First-principles data

compound  case  functional  remark  quadrupole coupling C_Q of ⁶⁷Zn [MHz]
a-GaZnO (Ga:Zn = 1:5)  Zn atom (bonded to 4 O; 3.42 Å from the defect) at an O vacancy with one H 2.3 Å away (charge -1; as H on metal; the missing O was bonded to 2 Ga and 1 Zn; the metals nearest to the vacant site are Ga at 1.6 Å, Ga at 1.8 Å, Zn at 2.5 Å, Zn at 2.9 Å and Zn at 3.3 Å)  LAK on r2SCAN geometries  such values missed their lab check; a learned potential made the glass; metals trap two of the electrons, and in HSE06 such forms are almost never as stable as charge +1  26.5
a-GaZnO (Ga:Zn = 1:2)  Zn atom (bonded to 4 O; 3.30 Å from the defect) at an O vacancy holding one H (charge -1; as H on metal; the missing O was bonded to 4 Zn; nearest metals Zn at 1.7 Å, Zn at 2.0 Å, Zn at 2.3 Å, Zn at 2.7 Å and Zn at 3.3 Å)  LAK on r2SCAN geometries  such values missed their lab check; a learned potential made the glass; it may ionize in a larger cell; metals trap two of the electrons, and in HSE06 such forms are almost never as stable as charge +1; includes a lasting rearrangement of the glass  26.9
a-InZnO (In:Zn = 1:5)  Zn atom (bonded to 5 O; 3.75 Å from the defect) at an O vacancy (charge 0; the missing O was bonded to 1 In and 3 Zn; nearest metals Zn at 1.7 Å, Zn at 1.9 Å, Zn at 2.0 Å, In at 2.6 Å and Zn at 3.1 Å)  HSE06 on r2SCAN geometries  such values missed their lab check; a learned potential made the glass; it may ionize in a larger cell  -21.9
In-Ga-Zn oxide (amorphous, 1:3:6 metal atomic ratio)  Zn atom (bonded to 4 O at 1.93 to 2.02 Å) (the higher in coupling of 2 such), no defects, quench #7  r2SCAN with semicore states  such values missed their lab check; a learned potential made the glass  16.6